DFT results

Crystal; System; Theory; Remark; Surface stress f_xx (x along the 3.21 Å cell edge, tensile > 0) [N/m]; Surface stress ⊥ 3.21 Å cell edge (+ tensile, − compressive) [N/m]; Shear surface stress abs(f_12) (axis 1 along the 3.21 Å lattice vector) [N/m]
free-standing (110) film of 10 cation layers cut from zinc blende (F-43m) ZnO; Miller indices referred to a 4.5 × 4.5 × 4.5 Å cell, clean surface; r²SCAN+rVV10; not checked against measurements; -1.47; -0.05; 0.00